AuCu I, Ag at the Au position (AgAu), Ag doping level: 12.5% by r²SCAN → density of states within about 0.4 eV of the Fermi level 0.276 states/eV per atom
AgZnAlSe$_{3}$ (P1, #1) by BEEF-vdW → volume 25.3 Å³/atom
Ti$_{2}$TaNbN$_{4}$(100) slab (I4/mmm, #139), 10.8 Å slab by HSEsol → calculated band gap 0.00 eV
Li$_{4}$Ca$_{2}$MgSi$_{2}$N$_{6}$ (C2/m, #12), Pt at the Li position (PtLi), on 1 of 12 sublattice sites by LDA → net spin moment of the cell 1 μB, largest spin moment on one atom 0.373 μB